Simulation summary

Compound	Space group	Functional	Result
Hg2WO4	Pc	r2SCAN+U	density 9.71 g/cm³; energy above competing phases 23 meV/atom
ZrICl	P2₁/m, no. 11	r2SCAN+rVV10	net moment 0.00 μB/atom